compound  symmetry  system  functional  remark  result
FeNb6Sn2  P31m, trigonal  neutral Sn-on-Nb antisite (14-fold site), supercell of 27 atoms  DFT-r2SCAN  -  DOS within ~0.4 eV of E_F 0.680 states/eV per atom
In2Ga3PAs4  Cm  neutral In vacancy, 30-atom cell  DFT-r2SCAN  -  mean radial shift ⟨Δr⟩ of the defect's first neighbours (negative if inward) -0.280 Å; largest atomic shift in the host crystal 0.351 Å
As4PSbSc8Se2  C2/m, monoclinic  -  DFT-PBEsol  -  volume per atom 20.2 Å3/atom
BrHSTl2  -  (100) slab, film thickness ~12 Å, plane indexed on the ordered lattice, K replacing the outermost Tl atoms  DFT-PBEsol  -  ionization potential 4.68 eV
(110)-oriented clinopyroxene FeGe2NaO6 surface  -  13.1 Å thick film  HISS  not the ground state; doubtful: it includes the strain energy of another functional's geometry  specific surface energy 0.68 J m-2
AgAl2AuCu2Mn2  P-4m2, tetragonal  -  SOGGA  doubtful  DOS within ~0.4 eV of E_F 0.348 states/eV per atom; DOS spin polarization near E_F -20.02 %
In2O6SnSr  R3, rhombohedral  Sb incorporated on the Sn sublattice, 1/4 substitution  DFT-r2SCAN  doubtful  substitutional energy 1.48 eV
(11-20)-oriented AlCuPt surface  P-3m1, trigonal  8.5 Å thick film  DFT-PBEsol  -  DOS within ~0.2 eV of E_F 0.352 states/eV per atom